Simulation summary

According to r2SCAN, NiAuAg3In [P-6m2] (on the lattice of NiAuCu3In) has a density of states within about 0.2 eV of the Fermi energy of 0.306 states/eV per atom.

At the SCAN+rVV10 level, Ta$_4$N$_5$ [I4/m, no. 87] (-3% uniaxial strain parallel to [100]) shows a density of states within about 0.2 eV of the Fermi energy of 0.155 states/eV per atom.

According to r2SCAN, PuRh3 [Pm-3m] (+2% biaxial strain in the (110) plane) has a density of states within about 0.2 eV of the Fermi energy of 2.598 states/eV per atom, a Fermi velocity averaged over the Fermi surface of 1.635 10⁵ m/s, a ΔE vs. the undeformed cell of 12.64 meV/atom and an average in-plane normal stress (+ tensile, − compressive) of 6.279 GPa.

At the HSE12 level, PdCoSn6 [R-3] shows a density of states within about 0.2 eV of the Fermi energy of 0.410 states/eV per atom.

According to HSE06, NiTlSe [C2/m] (remark: doubtful: it relaxed to a cell whose proportions differ from the given one's by over 8%) has a density of states within about 0.2 eV of the Fermi energy of 0.117 states/eV per atom.

According to LDA, TiSe2 [P63mc] (at 3 GPa) (remark: doubtful: the average over energy may be far from the value at the Fermi level itself, and can even change the other way) has a density of states within about 0.2 eV of the Fermi energy of 0.360 states/eV per atom.

According to OFR2, Ba2Pt4GeSb3 [P-4m2] (+2.4% biaxial strain in the (110) plane) (remark: doubtful) has a density of states within about 0.2 eV of the Fermi energy of 0.590 states/eV per atom.

At the r2SCAN level, Zr$_4$Ti$_2$VBi [Amm2, no. 38] shows a density of states within about 0.2 eV of the Fermi energy of 1.137 states/eV per atom.